Calculated properties

AgSbP2Te6 in R-3, rhombohedral
functional: DD-r2SCANH with spin-orbit coupling
calculated VBM–CBM gap: 0.99 eV

pyrochlore-type indium disilicate
functional: G0W0 with spin-orbit coupling
calculated VBM–CBM gap: 4.35 eV